DFT results

- tetragonal ordered NiGa₀.₅Al₀.₅ [P4/mmm]: r2SCAN intraband plasma frequency 7.19 eV, rms band velocity at the Fermi level 7.70 ×10⁵ m/s, product of electrical resistivity ρ and carrier mean free path λ 7.46 ×10⁻¹⁶ Ω m², minimum unscreened plasma frequency 6.85 eV, maximum Drude plasma frequency 7.36 eV, resistivity–mean free path product along the best axis 7.28 ×10⁻¹⁶ Ω m²